When the (001) surface of Ta3Te in C2/m is calculated with r²SCAN, the γ_surf is 0.04 J/m².
When L10 NiPd(101) surface is calculated with r²SCAN, the electron work function is 4.67 eV.